First-principles data

At the AM05 level, Sb substituting for Ge in Zr4RhGe [I422] (1 in 4) shows a near-Fermi-level density of states (DOS, window half-width ≈ 0.4 eV) of 1.041 states/eV per atom. According to LDA, the point defect Sn_Ga in CuGa2Zr6 [P31m] (1 out of 12) has a near-Fermi-level density of states (DOS, window half-width ≈ 0.4 eV) of 1.143 states/eV per atom. At the WC level, a neutral Pd-on-Pt antisite in Sc2PtPd [Fm-3m] (32-atom cell) shows a near-Fermi-level density of states (DOS, window half-width ≈ 0.4 eV) of 0.688 states/eV per atom. According to SCAN+rVV10, Ba4Ge2O [P21/m] has a near-Fermi-level density of states (DOS, window half-width ≈ 0.4 eV) of 0.300 states/eV per atom. At the HSE03 level, C7Cr3Ta4 [R3] shows a near-Fermi-level density of states (DOS, window half-width ≈ 0.4 eV) of 0.134 states/eV per atom, a spin polarisation near the Fermi level of -36.78 % and a largest local magnetic moment (spin contribution) of 2.542 Bohr magnetons. According to SOGGA, ScSe2Y [P4/mmm] has a near-Fermi-level density of states (DOS, window half-width ≈ 0.4 eV) of 0.573 states/eV per atom. At the r2SCAN-L level, the point defect Ge_Al (next to 8 Ni) in Al4CuNi3 [Pmmm] (1 out of 16) shows a near-Fermi-level density of states (DOS, window half-width ≈ 0.4 eV) of 0.332 states/eV per atom. According to OFR2, Fe2Co4InGa [P4/mmm] has a near-Fermi-level density of states (DOS, window half-width ≈ 0.4 eV) of 0.477 states/eV per atom, a spin polarisation near the Fermi level of -5.25 % and a largest local magnetic moment (spin contribution) of 2.872 Bohr magnetons.